DFT (PBEsol) predicts that Be transport along the Σ11 (113)/[1-10] symmetric tilt grain boundary in face-centred cubic Rh (remark: the same calculation in r2SCAN missed its lab check) has a Q along [1-10] (formation + migration) of 2.63 eV, a Q along [33-2] (formation + migration) of 3.01 eV, an activation energy difference relative to bulk diffusion, along the easiest direction of -0.73 eV and a minimum Qgb plus segregation energy, relative to lattice diffusion of -0.91 eV.
r2SCAN meta-GGA predicts that tantalum volume diffusion in crystalline fcc iridium (remark: this method missed its lab check) has a total activation energy for diffusion of 4.38 eV.
r2SCAN meta-GGA predicts that grain-boundary diffusion of C along the (20-21)[1-210] symmetric tilt boundary of hcp Ru (remark: this method missed its lab check) has a Q along [1-210] (formation + migration) of 0.89 eV, a Q along [10-1-4] (formation + migration) of 2.56 eV, an activation energy difference relative to bulk diffusion, along the easiest direction of -0.56 eV and a minimum Qgb plus segregation energy, relative to lattice diffusion of -1.82 eV.
RPBE gives Mn diffusion along the coincidence interface of Ru(0001) with Ti-terminated TiN(111) (periodic interface cell with 16:13 surface cells, 13.9° between the lattices, TiN strain 0.3% × 0.3%) (remark: the same calculation in r2SCAN missed its lab check; an idealized interface) a Q along [2-1-10] (formation + migration) of 3.75 eV, a Q along [01-10] (formation + migration) of 3.75 eV, an activation energy difference relative to bulk diffusion, along the easiest direction of -0.88 eV and a minimum Qgb plus segregation energy, relative to lattice diffusion of -0.98 eV.
r2SCAN meta-GGA predicts that Ta self-diffusion along the Σ5 (210)[001] symmetric tilt grain boundary in bcc Ta (remark: this method missed its lab check) has a Q along [001] (formation + migration) of 2.39 eV, a Q along [1-20] (formation + migration) of 2.02 eV and an activation energy difference relative to bulk diffusion, along the easiest direction of -1.87 eV.
r2SCAN meta-GGA gives hydrogen volume diffusion in crystalline fcc gold (remark: this method missed its lab check) a total activation energy for diffusion of 0.17 eV.
RPBE predicts that Si transport along the Σ11 (113)/[1-10] symmetric tilt grain boundary in face-centred cubic Al (remark: the same calculation in r2SCAN missed its lab check) has a Q along [1-10] (formation + migration) of 0.84 eV, a Q along [33-2] (formation + migration) of 1.12 eV, an activation energy difference relative to bulk diffusion, along the easiest direction of -0.27 eV and a minimum Qgb plus segregation energy, relative to lattice diffusion of -0.38 eV.
DFT (PBEsol) gives H diffusion along the Σ11 (113)[1-10] symmetric tilt grain boundary in bcc Mo (remark: the same calculation in r2SCAN missed its lab check) a Q along [1-10] (formation + migration) of 0.40 eV, a Q along [33-2] (formation + migration) of 1.26 eV, an activation energy difference relative to bulk diffusion, along the easiest direction of 0.24 eV and a minimum Qgb plus segregation energy, relative to lattice diffusion of -0.76 eV.